Computed values

Task: estimate the PET-MAD, by classical dynamics at 300 K result for Nb2Ti3Ge3 [P63/mcm] (temperature: 1600).
Answer: linear thermal expansion coefficient at 300 K from molecular dynamics with a universal interatomic potential 8.8 ×10⁻⁶ K⁻¹

Task: estimate the PET-OMat, by classical dynamics at 300 K result for Ti2ZrYSi2 [P4/nmm] (temperature: 1600).
Answer: linear thermal expansion coefficient at 300 K from molecular dynamics with a universal interatomic potential 9.7 ×10⁻⁶ K⁻¹

Task: estimate the PET-MAD, by classical dynamics at 300 K result for YAcS2 [R-3m] (temperature: 1200).
Answer: linear thermal expansion coefficient at 300 K from molecular dynamics with a universal interatomic potential 11.4 ×10⁻⁶ K⁻¹

Task: estimate the PET-MAD, by classical dynamics at 300 K result for Pb3Ba2Tl2F12 [C2/m] (temperature: 1600).
Answer: linear thermal expansion coefficient at 300 K from molecular dynamics with a universal interatomic potential 29.9 ×10⁻⁶ K⁻¹